Simulation summary

In3 Ir1 Pd1 Zr3 (P-6) was studied in SevenNet-l3i5 (machine-learned potential), where its energy of formation equals -0.59 eV per atom.
Al1 Se1 (P63mc) was studied in r2SCAN+D3(BJ), where its shear modulus (Hill average) equals 18.46 GPa, its Young's modulus (Hill average) equals 46.09 GPa, its elastic constant C11 equals 100.3 GPa, its elastic constant C12 equals 27.11 GPa and its elastic constant C13 equals 8.69 GPa.
Within DFT-r2SCAN, SnPb2Se3 (P-3m1) is found to have an elastic constant C33 of 77.29 GPa, an elastic constant C44 of 45.53 GPa, a Poisson's ratio (Hill average) of 0.255, a longitudinal speed of sound in a polycrystal of 3.530 km/s, a transverse speed of sound in a polycrystal of 2.025 km/s and an elastic Debye temperature of 218.6 K.
Cr2 Cu1 S4 (I41/amd) (ε_biax = -1% in the (001) plane) was studied in DFT-PBEsol, where its lattice constant a equals 6.848 Å, its lattice constant c equals 9.585 Å, its density equals 4.371 g/cm³, its mean distance to the nearest neighbour equals 2.250 Å, its shortest distance from S to its first shell of neighbours equals 2.214 Å and its longest distance from S to its first shell of neighbours equals 2.351 Å.
Within DFT-HSE06, Hf3 N4 Y2 (P-3m1) is found to have a calculated band gap of 0.00 eV.
O2 Te1 Y2 (I4/mmm) ((110) plane strained biaxially by +2%, remaining dimensions unchanged) was studied in DFT-HSE06, where its calculated smallest direct gap equals 2.894 eV and its hole mass (harmonic mean over directions) equals 0.422 m_e.
Within DFT-r2SCAN, Au1 In1 Pd2 (P4/mmm) is found to have a volume of 16.7 Å³ per atom.
Co3GeTe4 (I-42m) was studied in DFT-r2SCAN, where its volume equals 26.8 Å³ per atom.
Within DFT-r2SCAN, Mg2 S5 Se2 Sn5 (R3m) (ε_biax = -1.6% in the (10-10) plane) is found to have a strain normal to the (10-10) plane of 1.510 %.
Within DFT-HSE06, Cs1 K1 Se1 Te1 (P3m1) (ε_[11-20] = -1.2%, uniaxial) is found to have a calculated band gap of 1.53 eV.
Within HISS, Fe4 Hg1 Ta1 (F-43m) is found to have a calculated band gap of 0.00 eV.
Within DFT-PBEsol, Ca1 Se2 Y1 (P4/mmm) is found to have a density of states within about 0.4 eV of the Fermi level of 0.291 states/eV per atom.